At the r2SCAN level, amorphous 83TiO2·17PbO (remark: a learned potential made the glass) shows a static relative permittivity of 29.670. At the r2SCAN level, amorphous 56.2Ta2O5·34.3Nb2O5·9.5BaO (remark: a learned potential made the glass) shows a static relative permittivity of 21.379. According to r2SCAN, amorphous In50Hf28Ga22 oxide (remark: a learned potential made the glass) has a static relative permittivity of 15.412. At the r2SCAN level, amorphous 80.4HfO2·13.8TiO2·5.8La2O3 (remark: a learned potential made the glass) shows a static relative permittivity of 21.112. At the r2SCAN level, amorphous 72.2HfO2·16.5SiO2·8.2ZrO2·3.1Al2O3 (remark: a learned potential made the glass) shows a static relative permittivity of 15.983. At the r2SCAN level, amorphous 31.6Ta2O5·52.6HfO2·15.8SiO2 (remark: a learned potential made the glass) shows a static relative permittivity of 15.041. At the r2SCAN level, amorphous Si19Ge10Se54Te17 (remark: a learned potential made the glass) shows a static relative permittivity of 8.292. At the r2SCAN level, a-As40Se60 (remark: a learned potential made the glass) shows a static relative permittivity of 10.766. At the r2SCAN level, amorphous Y52La48 oxide (remark: a learned potential made the glass) shows a static relative permittivity of 22.250. At the r2SCAN level, amorphous 40.6Ta2O5·49.6ZrO2·9.8Bi2O3 (remark: a learned potential made the glass) shows a static relative permittivity of 21.707. According to r2SCAN, amorphous Ge46Sb16Se38 (remark: a learned potential made the glass) has a static relative permittivity of 21.629. At the r2SCAN level, amorphous 67.8SiO2·14.9Al2O3·17.2MgO (remark: a learned potential made the glass) shows a static relative permittivity of 5.927. At the r2SCAN level, amorphous Si61Ba26La13 oxynitride with 13% N (remark: a learned potential made the glass) shows a static relative permittivity of 10.288. At the r2SCAN level, a-Ge38As28Se34 (remark: a learned potential made the glass) shows a static relative permittivity of 17.367. According to r2SCAN, amorphous 39.9Al2O3·51.7SiO2·8.4ZrO2 (remark: a learned potential made the glass) has a static relative permittivity of 7.065. According to r2SCAN, a-Ge20Si13Te67 (remark: a learned potential made the glass) has a static relative permittivity of 19.106.